Calculated properties

We ran DFT (r2SCAN) on an O vacancy holding one H (charge 0; as H on metal; the missing O was bonded to 1 Ga and 3 Zn; nearest metals Ga at 1.6 Å, Zn at 1.8 Å, Zn at 2.2 Å, Zn at 3.7 Å and Zn at 3.8 Å) in underdense amorphous InGaZnO4 of density 4.75 g/cm³ (remark: not checked against measurements; a learned potential made the glass; this form is never the stable one in HSE06) and found that its standard deviation of the full EPR spectrum due to In, Ga and H hyperfine splittings is 72.5 mT, its root-mean-square width of the entire electron spin resonance spectrum arising from indium, gallium and hydrogen hyperfine interactions (neglecting the nucleus that broadens it most) is 28.6 mT and its participation ratio P of the spin distribution (~170-atom cell, whole cell = 1) is 0.038.